DFT results

At the MACE-MPA-0 (machine-learned potential) level, cubic Sc2O3 (space group Ia-3, cubic) shows a formation enthalpy of -3.71 eV atom⁻¹. Experiment gives it a formation enthalpy of -455.4 kcal/mol, or -3.95 eV/atom (298 K).
According to WC, WCoCaBaO6 (space group F-43m, cubic) has a cell volume per atom of 12.4 A^3/atom.
According to rVV10, a neutral I vacancy (V_I) (site 2 of 2) in I (space group Cmcm, orthorhombic) (relative to the pure elements, supercell of 32 atoms) (remark: doubtful: it relaxed to a cell whose proportions differ from the given one's by over 8%) has an E_f of 0.93 eV.
According to HISS, ordered Hf2TiSi1.5Ge0.5 (space group Amm2, orthorhombic) has an average DOS within approximately ±0.4 eV of the Fermi level of 0.521 states/eV per atom and a Hf2TiSi2–Hf2TiGe2 mixing energy (P4/mbm endmembers as reference) of 0.590 meV per atom.
At the TASK level, LaSeCl (100) (space group Pnma, orthorhombic) (15.0 Å thick film) shows a calculated bandgap energy of 2.24 eV.
At the r2SCAN+rVV10 level, a sheet of Mg2BrI3 (space group Pm) (2 layers) shows an energy of cleavage of 0.19 J m⁻².
At the PET-OMat-S (machine-learned potential) level, an As atom occupying an Ag lattice site (As_Ag) in silver aluminum sulfide AgAlS2 (space group P3m1, trigonal) (sublattice concentration 1/9) shows a substitution energy E_sub of 1.18 eV.
At the PBEsol level, CrAu8 (space group I4/mmm) (remark: without LO-TO splitting) shows a top zone-centre optical mode of 184 1/cm.
At the PBEsol level, the (110) surface of hafnium zirconium niobium nitride HfZr2NbN4 (space group P4/mmm, tetragonal) (4.5 Å thick film) shows an average DOS within approximately ±0.2 eV of the Fermi level of 0.542 states/eV per atom.
According to HSE06, the (110) surface of TiV2Ir intermetallic (space group Ama2, orthorhombic) (5.9 Å thick film) has a calculated bandgap energy of 0.00 eV.
At the SevenNet-0 (machine-learned potential) level, La3Al3TlSn2 intermetallic (space group Cm, monoclinic) shows a formation enthalpy of -0.54 eV atom⁻¹.
According to r2SCAN, the neutral In vacancy (V_In) (site 2 of 2) in ordered Cs0.5K0.5InI2 (space group P2/m, monoclinic) (periodic cell with 32 atoms) has an average nearest-neighbor outward relaxation at the defect site of 0.016 Å and a displacement d_max of the most displaced host atom of 0.244 Å.
According to r2SCAN, Si3As4 (space group P-43m, cubic) has a length of lattice vector a of 5.327 Å.
At the HSE06 level, GaTa2C MAX phase shows an average DOS within approximately ±0.4 eV of the Fermi level of 0.279 states/eV per atom.
At the PBEsol level, SrZn2 intermetallic (space group P6/mmm, hexagonal) shows an average DOS within approximately ±0.4 eV of the Fermi level of 0.697 states/eV per atom.
According to LDA, a (10-11) film of Ti3In2 (about 8 Å thick ({411} on the underlying cubic axes), with Al for the outermost In) has an average DOS within approximately ±0.2 eV of the Fermi level of 1.353 states/eV per atom, a spin polarization near the Fermi level of -2.01 % and a largest atomic spin magnetic moment of 0.977 Bohr magnetons.
According to r2SCAN+SOC, TiPtAuCu intermetallic (space group I-4m2, tetragonal) has an average DOS within approximately ±0.4 eV of the Fermi level of 0.667 states/eV per atom.
According to PBEsol, MnAgAl2 intermetallic (space group P4/mmm, tetragonal) has a lowest optical phonon frequency at Γ (imaginary shown as negative) of 79.79 1/cm.
According to PBEsol, tetragonal CsAuBr3 perovskite (space group I4/mmm) has a calculated bandgap energy of 0.24 eV. When CsAuBr3 (I4/mmm) is measured, the band gap is 1.6 eV.
According to r2SCAN, neutral antisite As on the In sublattice (As_In) (site 6 of 6) in In6P2As3Sb (space group P1, triclinic) (periodic cell with 24 atoms) has an average nearest-neighbor outward relaxation at the defect site of -0.030 Å and a displacement d_max of the most displaced host atom of 0.128 Å.
According to r2SCAN+rVV10, the (10-10) surface of calcium nickel aluminum silicide Ca3NiAl3Si2 (space group P-62m, hexagonal) (17.7 Å thick film) has an E_surf of 1.28 J m⁻².
At the PBEsol level, the neutral Pd vacancy (V_Pd) (site 2 of 3) in HfPd5In4 intermetallic (space group P4/mmm, tetragonal) (relative to the pure elements, supercell of 40 atoms) shows an E_f of 1.65 eV.
At the PET-OMat-S (machine-learned potential) level, Rh6Zn5B (space group Immm) shows a formation enthalpy of -0.31 eV atom⁻¹.
At the HSE06 level, Pd2Ni intermetallic (space group C2/m, monoclinic) (remark: doubtful: it includes the strain energy of another functional's geometry) shows a formation enthalpy of -0.20 eV atom⁻¹.
At the PET-OMat-S (machine-learned potential) level, Mg5Pt3 intermetallic (space group I4/mcm, tetragonal) shows a c44 of 2.39 GPa and a νH of 0.409.
At the r2SCAN level, a Sc atom occupying a Ca lattice site (Sc_Ca) (12-fold site) in Pd9Ca3B2Ge (space group P-3, trigonal) (sublattice concentration 1/9) shows an average DOS within approximately ±0.4 eV of the Fermi level of 0.323 states/eV per atom.
At the HSE03+SOC level, the (10-10) surface of hcp Sn (space group P63/mmc) (11.7 Å film) (remark: doubtful: it includes the strain energy of another functional's geometry) shows an E_surf of 0.35 J m⁻². Experiment gives Sn (I41/amd) a mean surface energy of 0.68 J/m² (solid at melting point).
According to HSE06, the (100) surface of BaRh2GeP (space group I4mm) (6.0 Å film) has an E_vac − EF of 3.34 eV.
At the LDA level, a (100) surface slab of NiSr2O3Cl (≈8 Å thick, Ni → Mn substitution at the outermost Ni sites) shows an E_vac − E_CBM of 3.91 eV.
According to HSE06, Sn5Se5S (100) (space group C2/m, monoclinic) (12.2 Å thick film) (remark: doubtful: it includes the strain energy of another functional's geometry) has an E_surf of 0.41 J m⁻².
According to HSEsol, the (11-20) surface of lanthanum nickel antimonide LaNiSb (space group P63/mmc, hexagonal) (4.4 Å thick film) (remark: doubtful: this k-mesh is coarse for a metal) has an E_vac − E_CBM of 3.51 eV.
According to MACE-MPA-0 (machine-learned potential), neutral antisite In on the Pd sublattice (In_Pd) in ordered TiPdAuIn0.5Al0.5 (space group P-4m2, tetragonal) (relative to the pure elements, supercell of 32 atoms) has an E_f of 1.80 eV.